Relaxed structures from a DFT study of interstitial Mn at the 90° Shockley partial in Si (Fd-3m)

They can include metastable forms and reference structures, such as a clean host or a free molecule. Learned potentials proposed many of the starting structures, and made any amorphous part.

The defect in the dipole's cell (MnSi576, charge +1, net moment 4 μB), relaxed in r2SCAN:
577
Lattice="18.8602 -18.9094 0.0129 21.0645 18.9094 -0.0214 0 0 15.3992" pbc="T T T"
Si 19.64 -16.148 0.018
Si 21.828 -15.348 0.019
Si 15.071 -12.994 0.015
Si 21.737 -12.991 0.014
Si 17.292 -12.201 0.017
Si 23.922 -12.162 0.013
Si 10.549 -9.864 0.017
Si 17.261 -9.836 0.013
Si 23.896 -9.821 0.01
Si 19.486 -9.051 0.012
Si 19.514 -6.691 0.013
Si 26.13 -6.703 0.005
Si 8.26 -5.883 0.01
Si 15.069 -5.895 0.006
Si 21.741 -5.9 0.013
Si 28.342 -5.923 0.034
Si 28.387 -3.583 0.042
Si 15.168 -3.529 0.004
Si 21.854 -3.541 0.008
Si 3.682 -2.757 0.02
Si 17.442 -2.755 0.005
Si 24.09 -2.75 0.002
Si 17.738 -0.406 0.014
Si 1.083 0.398 0.029
Si 19.976 0.399 -0.004
Si 20.259 2.748 0.007
Si 34.017 2.709 0.014
Si 7.338 2.79 0.001
Si 13.744 2.894 0.017
Si 29.331 3.433 0.048
Si 22.509 3.545 0.007
Si 15.953 3.604 0.007
Si 36.226 3.551 0.004
Si 29.362 5.831 0.022
Si 16.016 5.94 0.009
Si 22.618 5.903 0.005
Si 31.609 6.645 -0.001
Si 18.227 6.71 0.003
Si 24.862 6.678 0.007
Si 24.893 9.045 0.004
Si 11.637 9.063 -0.01
Si 18.25 9.056 0.005
Si 13.849 9.803 0.028
Si 20.458 9.849 -0.001
Si 27.129 9.828 0.015
Si 20.424 12.204 -0.004
Si 27.104 12.204 0.001
Si 16.045 12.949 -0.008
Si 22.633 12.996 -0.005
Si 22.539 15.354 -0.007
Si 18.106 16.138 -0.013
Si 30.598 -2.858 0.15
Si 3.348 -0.398 0.081
Si 7.629 0.427 0.071
Si 13.87 12.131 0.13
Si 13.348 0.612 0.263
Si 31.139 -0.613 0.666
Si 11.134 0.616 1.254
Si 33.344 -0.603 1.662
Si 11.72 -3.424 1.806
Si 10.577 2.866 1.759
Si 16.324 -16.144 1.941
Si 18.525 -15.343 1.944
Si 18.422 -12.987 1.939
Si 25.022 -12.961 1.923
Si 13.897 -12.253 1.938
Si 20.63 -12.197 1.937
Si 13.892 -9.861 1.93
Si 20.596 -9.841 1.934
Si 27.184 -9.823 1.909
Si 16.132 -9.061 1.94
Si 29.401 -9.1 1.928
Si 9.431 -9.04 1.943
Si 22.804 -9.042 1.936
Si 29.4 -6.781 1.938
Si 16.165 -6.685 1.942
Si 22.834 -6.692 1.932
Si 9.435 -6.636 1.93
Si 18.411 -5.906 1.939
Si 25.05 -5.908 1.928
Si 11.687 -5.823 1.869
Si 25.14 -3.556 1.929
Si 4.835 -3.535 1.949
Si 18.519 -3.542 1.94
Si 33.753 -2.892 1.929
Si 14.057 -2.701 1.909
Si 20.77 -2.75 1.931
Si 21.042 -0.398 1.916
Si 27.61 -0.425 1.889
Si 23.312 0.393 1.869
Si 37.71 0.405 1.914
Si 23.619 2.742 1.92
Si 4.074 2.76 1.934
Si 16.967 2.756 1.937
Si 32.734 3.388 1.93
Si 19.193 3.546 1.934
Si 25.912 3.492 1.918
Si 6.226 3.606 1.905
Si 12.71 3.729 1.92
Si 32.721 5.803 1.921
Si 19.298 5.901 1.929
Si 25.988 5.869 1.922
Si 12.733 6.037 1.93
Si 14.95 6.732 1.936
Si 21.522 6.697 1.929
Si 8.34 6.764 1.863
Si 28.267 9.029 1.938
Si 21.557 9.057 1.927
Si 17.155 9.846 1.93
Si 23.781 9.846 1.926
Si 17.128 12.189 1.935
Si 23.757 12.211 1.923
Si 19.317 12.991 1.924
Si 25.98 13.008 1.926
Si 19.212 15.341 1.913
Si 21.398 16.145 1.914
Si 21.081 18.503 1.925
Si 31.585 -6.005 2.045
Si 27.354 -2.78 1.964
Si 7.058 -2.706 1.956
Si 14.529 -0.373 2.01
Si 4.479 0.414 2
Si 16.747 0.402 1.961
Si 30.386 2.646 2.03
Si 28.25 6.629 1.961
Si 14.959 9.059 1.952
Si 31.58 -3.681 2.087
Si 6.792 -0.34 2.107
Si 29.808 0.339 2.323
Si 11.233 -0.342 3.462
Si 34.254 0.34 3.678
Si 9.467 3.681 3.695
Si 26.086 -9.071 3.84
Si 12.776 -9.03 3.847
Si 12.791 -6.631 3.825
Si 24.074 -2.757 3.849
Si 10.659 -2.649 3.754
Si 24.293 -0.403 3.826
Si 36.567 -0.414 3.784
Si 1.104 0.406 3.845
Si 26.51 0.373 3.779
Si 33.987 2.706 3.828
Si 13.684 2.782 3.827
Si 22.523 3.541 3.846
Si 36.211 3.534 3.835
Si 22.629 5.905 3.848
Si 9.449 6.005 3.764
Si 24.876 6.683 3.845
Si 24.911 9.06 3.846
Si 20.419 12.194 3.849
Si 27.147 12.252 3.847
Si 22.624 12.986 3.846
Si 22.52 15.342 3.839
Si 18.113 16.149 3.837
Si 19.647 -16.145 3.869
Si 21.832 -15.342 3.87
Si 15.064 -13.009 3.858
Si 21.733 -12.992 3.862
Si 17.288 -12.212 3.861
Si 23.925 -12.195 3.858
Si 10.547 -9.87 3.863
Si 23.888 -9.853 3.856
Si 17.261 -9.848 3.859
Si 19.486 -9.06 3.858
Si 19.52 -6.7 3.857
Si 26.091 -6.744 3.851
Si 28.304 -6.039 3.853
Si 15.053 -5.869 3.864
Si 21.744 -5.904 3.855
Si 8.322 -5.804 3.864
Si 28.332 -3.733 3.864
Si 34.823 -3.608 3.88
Si 15.128 -3.492 3.87
Si 21.848 -3.549 3.852
Si 8.311 -3.388 3.854
Si 3.656 -2.766 3.863
Si 17.422 -2.742 3.867
Si 3.335 -0.406 3.87
Si 17.722 -0.392 3.923
Si 13.43 0.425 3.901
Si 19.993 0.398 3.874
Si 20.272 2.749 3.856
Si 26.985 2.7 3.878
Si 7.294 2.892 3.857
Si 15.901 3.552 3.858
Si 29.356 5.821 3.915
Si 15.994 5.903 3.861
Si 31.608 6.635 3.854
Si 18.209 6.687 3.853
Si 11.641 6.769 3.852
Si 18.24 9.037 3.851
Si 11.637 9.089 3.859
Si 13.855 9.812 3.879
Si 20.447 9.838 3.852
Si 27.15 9.86 3.855
Si 13.85 12.134 3.918
Si 16.024 12.96 3.863
Si 30.464 -2.865 4.019
Si 29.323 3.421 3.979
Si 7.703 0.602 4.123
Si 29.908 -0.616 4.531
Si 9.906 0.606 5.124
Si 27.694 -0.613 5.523
Si 10.444 2.85 5.628
Si 11.71 -3.434 5.739
Si 33.416 -0.426 5.713
Si 37.699 0.398 5.703
Si 8.354 6.745 5.713
Si 21.104 18.511 5.742
Si 16.3 -16.153 5.785
Si 18.508 -15.355 5.792
Si 18.412 -12.997 5.789
Si 25.021 -12.946 5.796
Si 13.94 -12.205 5.783
Si 20.621 -12.208 5.788
Si 20.585 -9.852 5.786
Si 13.914 -9.829 5.77
Si 27.191 -9.832 5.758
Si 22.793 -9.06 5.779
Si 29.396 -9.068 5.792
Si 9.429 -9.047 5.79
Si 16.15 -9.047 5.781
Si 16.18 -6.68 5.778
Si 22.813 -6.715 5.781
Si 29.396 -6.747 5.796
Si 9.434 -6.646 5.786
Si 31.595 -5.995 5.836
Si 18.424 -5.904 5.78
Si 25.023 -5.943 5.773
Si 11.681 -5.831 5.763
Si 4.819 -3.552 5.78
Si 25.088 -3.608 5.778
Si 18.533 -3.546 5.78
Si 27.296 -2.894 5.764
Si 33.708 -2.788 5.781
Si 7.028 -2.709 5.77
Si 14.018 -2.695 5.818
Si 20.783 -2.75 5.78
Si 21.063 -0.4 5.791
Si 4.318 0.407 5.821
Si 16.587 0.408 5.846
Si 23.301 0.405 5.773
Si 16.954 2.749 5.785
Si 4.078 2.772 5.782
Si 23.6 2.754 5.781
Si 19.189 3.54 5.777
Si 25.873 3.527 5.782
Si 32.858 3.51 5.785
Si 6.235 3.628 5.8
Si 12.657 3.581 5.754
Si 12.703 5.925 5.761
Si 19.296 5.898 5.777
Si 25.973 5.893 5.781
Si 32.784 5.883 5.774
Si 14.915 6.691 5.785
Si 21.523 6.689 5.774
Si 28.229 6.664 5.81
Si 14.94 9.031 5.797
Si 21.556 9.049 5.774
Si 28.258 9.05 5.787
Si 17.147 9.815 5.777
Si 23.782 9.834 5.773
Si 17.13 12.156 5.769
Si 23.752 12.199 5.769
Si 19.312 12.99 5.771
Si 25.973 12.993 5.771
Si 19.22 15.347 5.763
Si 21.407 16.148 5.765
Si 31.585 -3.674 5.886
Si 6.526 -0.375 5.883
Si 14.265 -0.333 5.947
Si 30.635 2.681 5.888
Si 31.231 0.373 6.175
Si 9.813 -0.374 7.309
Si 26.775 0.331 7.539
Si 10.408 -2.682 7.596
Si 24.452 -0.408 7.64
Si 34.522 0.378 7.598
Si 9.463 3.673 7.587
Si 9.439 5.996 7.64
Si 19.64 -16.149 7.717
Si 21.828 -15.348 7.718
Si 15.072 -12.993 7.714
Si 21.736 -12.991 7.713
Si 17.293 -12.2 7.716
Si 23.921 -12.163 7.711
Si 10.549 -9.864 7.716
Si 17.261 -9.835 7.712
Si 23.895 -9.821 7.707
Si 12.785 -9.051 7.697
Si 19.487 -9.051 7.711
Si 26.103 -9.041 7.682
Si 12.814 -6.666 7.675
Si 19.516 -6.691 7.711
Si 26.125 -6.703 7.695
Si 8.26 -5.883 7.71
Si 15.07 -5.895 7.705
Si 21.743 -5.9 7.705
Si 28.334 -5.926 7.706
Si 28.386 -3.585 7.721
Si 34.818 -3.628 7.677
Si 8.185 -3.51 7.698
Si 15.168 -3.529 7.704
Si 21.854 -3.541 7.71
Si 3.682 -2.757 7.719
Si 17.442 -2.755 7.705
Si 24.091 -2.75 7.701
Si 17.738 -0.406 7.713
Si 36.729 -0.406 7.661
Si 1.083 0.398 7.728
Si 19.976 0.399 7.695
Si 20.259 2.748 7.706
Si 27.025 2.693 7.668
Si 34.018 2.711 7.712
Si 7.338 2.789 7.701
Si 13.744 2.894 7.716
Si 29.332 3.433 7.745
Si 22.509 3.544 7.706
Si 15.953 3.605 7.708
Si 36.227 3.552 7.703
Si 29.362 5.83 7.721
Si 16.016 5.94 7.71
Si 22.618 5.903 7.704
Si 31.609 6.645 7.698
Si 11.644 6.734 7.681
Si 18.226 6.71 7.704
Si 24.862 6.678 7.707
Si 24.893 9.045 7.703
Si 11.64 9.056 7.686
Si 18.25 9.056 7.705
Si 13.847 9.811 7.726
Si 20.457 9.849 7.699
Si 27.129 9.828 7.714
Si 13.857 12.144 7.719
Si 20.424 12.205 7.697
Si 27.104 12.204 7.701
Si 16.041 12.948 7.688
Si 22.633 12.996 7.696
Si 22.538 15.354 7.692
Si 18.113 16.139 7.686
Si 30.596 -2.852 7.841
Si 3.348 -0.398 7.78
Si 7.629 0.427 7.771
Si 13.348 0.612 7.963
Si 31.141 -0.611 8.361
Si 11.134 0.615 8.954
Si 33.346 -0.598 9.358
Si 11.72 -3.424 9.505
Si 10.577 2.866 9.459
Si 16.325 -16.143 9.641
Si 18.526 -15.343 9.643
Si 18.422 -12.987 9.638
Si 25.02 -12.963 9.622
Si 13.897 -12.253 9.637
Si 20.629 -12.197 9.636
Si 13.892 -9.861 9.63
Si 20.595 -9.842 9.633
Si 27.18 -9.826 9.603
Si 16.132 -9.061 9.639
Si 29.4 -9.118 9.627
Si 9.431 -9.041 9.643
Si 22.803 -9.043 9.633
Si 29.376 -6.805 9.603
Si 16.166 -6.685 9.641
Si 22.825 -6.693 9.63
Si 9.435 -6.636 9.63
Si 18.412 -5.906 9.637
Si 25.038 -5.903 9.61
Si 11.687 -5.823 9.569
Si 25.144 -3.554 9.631
Si 4.834 -3.535 9.648
Si 18.518 -3.542 9.641
Si 33.781 -2.881 9.627
Si 14.057 -2.701 9.608
Si 20.769 -2.75 9.63
Si 21.044 -0.398 9.613
Si 27.611 -0.428 9.586
Si 23.314 0.392 9.562
Si 37.712 0.407 9.613
Si 23.62 2.741 9.619
Si 4.073 2.759 9.633
Si 16.967 2.756 9.637
Si 32.735 3.388 9.629
Si 19.193 3.546 9.633
Si 25.913 3.491 9.615
Si 6.225 3.605 9.604
Si 12.711 3.727 9.621
Si 32.721 5.803 9.62
Si 19.298 5.901 9.629
Si 25.989 5.868 9.621
Si 12.734 6.035 9.63
Si 14.949 6.736 9.636
Si 21.522 6.697 9.628
Si 8.337 6.761 9.561
Si 28.267 9.029 9.638
Si 14.958 9.065 9.646
Si 21.557 9.057 9.627
Si 17.156 9.847 9.63
Si 23.782 9.846 9.626
Si 17.122 12.189 9.629
Si 23.757 12.211 9.623
Si 19.314 12.991 9.624
Si 25.98 13.008 9.626
Si 19.216 15.341 9.613
Si 21.401 16.145 9.615
Si 21.083 18.503 9.625
Si 31.605 -6.029 9.663
Si 27.367 -2.789 9.65
Si 7.058 -2.706 9.656
Si 14.529 -0.373 9.709
Si 4.479 0.413 9.7
Si 16.747 0.401 9.661
Si 30.385 2.65 9.73
Si 28.25 6.629 9.66
Si 31.605 -3.643 9.77
Si 6.792 -0.34 9.806
Si 29.806 0.343 10.016
Si 11.233 -0.342 11.162
Si 34.255 0.339 11.377
Si 9.466 3.68 11.394
Si 26.085 -9.082 11.539
Si 12.776 -9.03 11.546
Si 12.792 -6.631 11.524
Si 28.233 -6.086 11.53
Si 24.075 -2.756 11.548
Si 10.659 -2.649 11.453
Si 24.287 -0.402 11.524
Si 36.569 -0.412 11.484
Si 1.104 0.406 11.545
Si 26.504 0.373 11.474
Si 33.987 2.706 11.528
Si 13.685 2.782 11.527
Si 22.523 3.541 11.545
Si 36.211 3.534 11.535
Si 22.629 5.905 11.547
Si 9.446 6.004 11.463
Si 24.876 6.683 11.544
Si 24.911 9.06 11.545
Si 20.417 12.194 11.548
Si 27.147 12.252 11.546
Si 22.623 12.986 11.546
Si 22.521 15.342 11.54
Si 18.121 16.153 11.539
Si 19.647 -16.145 11.569
Si 21.832 -15.342 11.57
Si 15.064 -13.009 11.558
Si 21.731 -12.992 11.562
Si 17.288 -12.213 11.561
Si 23.924 -12.197 11.557
Si 10.547 -9.87 11.563
Si 23.882 -9.854 11.556
Si 17.261 -9.848 11.559
Si 19.487 -9.06 11.558
Si 26.021 -6.753 11.556
Si 19.519 -6.7 11.557
Si 15.053 -5.869 11.564
Si 21.743 -5.903 11.556
Si 8.323 -5.804 11.564
Mn 30.478 -5.215 11.634
Si 28.343 -3.717 11.569
Si 34.831 -3.602 11.581
Si 15.127 -3.492 11.569
Si 21.848 -3.548 11.552
Si 8.311 -3.388 11.554
Si 3.657 -2.766 11.564
Si 17.421 -2.742 11.566
Si 3.335 -0.406 11.57
Si 17.722 -0.393 11.622
Si 13.43 0.425 11.601
Si 19.993 0.398 11.572
Si 20.272 2.749 11.555
Si 26.984 2.7 11.577
Si 7.293 2.891 11.556
Si 15.901 3.552 11.557
Si 29.356 5.823 11.615
Si 15.994 5.904 11.559
Si 31.608 6.635 11.554
Si 18.209 6.687 11.553
Si 11.64 6.764 11.552
Si 18.241 9.037 11.55
Si 11.633 9.083 11.558
Si 13.847 9.806 11.576
Si 20.448 9.838 11.552
Si 27.15 9.86 11.555
Si 13.858 12.128 11.619
Si 16.027 12.97 11.561
Si 30.519 -2.761 11.682
Si 29.322 3.423 11.678
Si 7.703 0.601 11.823
Si 29.867 -0.562 12.255
Si 9.906 0.606 12.823
Si 27.664 -0.607 13.236
Si 10.444 2.85 13.327
Si 11.71 -3.434 13.438
Si 33.414 -0.428 13.41
Si 37.699 0.399 13.404
Si 8.355 6.745 13.413
Si 21.104 18.511 13.442
Si 16.3 -16.152 13.486
Si 18.508 -15.355 13.492
Si 18.412 -12.997 13.49
Si 25.021 -12.945 13.496
Si 13.94 -12.205 13.483
Si 20.621 -12.208 13.489
Si 20.584 -9.852 13.487
Si 13.914 -9.83 13.47
Si 27.189 -9.83 13.463
Si 22.792 -9.061 13.482
Si 29.395 -9.067 13.486
Si 9.429 -9.047 13.489
Si 16.15 -9.047 13.481
Si 16.179 -6.68 13.478
Si 22.804 -6.715 13.487
Si 29.393 -6.741 13.517
Si 9.434 -6.646 13.485
Si 18.424 -5.904 13.481
Si 25.011 -5.937 13.498
Si 11.681 -5.831 13.463
Si 4.819 -3.552 13.48
Si 25.093 -3.604 13.476
Si 18.532 -3.546 13.479
Si 27.309 -2.898 13.48
Si 33.708 -2.79 13.477
Si 7.028 -2.709 13.47
Si 14.018 -2.695 13.518
Si 20.782 -2.75 13.479
Si 21.061 -0.4 13.49
Si 4.318 0.408 13.521
Si 16.588 0.407 13.545
Si 23.298 0.406 13.473
Si 16.955 2.749 13.484
Si 4.078 2.772 13.482
Si 23.598 2.755 13.48
Si 19.189 3.539 13.476
Si 25.872 3.528 13.481
Si 32.86 3.51 13.485
Si 6.235 3.629 13.5
Si 12.657 3.581 13.454
Si 12.703 5.926 13.463
Si 19.296 5.898 13.477
Si 25.972 5.894 13.479
Si 32.783 5.883 13.474
Si 14.915 6.692 13.483
Si 21.524 6.688 13.473
Si 28.228 6.664 13.51
Si 14.94 9.033 13.496
Si 21.557 9.048 13.473
Si 28.258 9.05 13.487
Si 17.147 9.815 13.475
Si 23.782 9.834 13.472
Si 17.125 12.155 13.47
Si 23.752 12.199 13.468
Si 19.309 12.989 13.47
Si 25.973 12.993 13.47
Si 19.22 15.346 13.466
Si 21.408 16.148 13.467
Si 31.655 -6.041 13.622
Si 31.583 -3.681 13.582
Si 6.526 -0.375 13.583
Si 14.265 -0.334 13.646
Si 30.634 2.685 13.589
Si 31.236 0.378 13.888
Si 9.813 -0.374 15.009
Si 10.408 -2.682 15.296
Si 24.442 -0.407 15.344
Si 26.759 0.339 15.252
Si 34.517 0.374 15.3
Si 9.463 3.674 15.286
Si 9.439 5.996 15.341
Si 12.785 -9.051 15.397
Si 26.104 -9.041 15.388
Si 12.814 -6.666 15.374
Si 34.808 -3.627 15.383
Si 8.185 -3.51 15.398
Si 36.727 -0.407 15.361
Si 27.022 2.698 15.368
Si 11.643 6.739 15.38
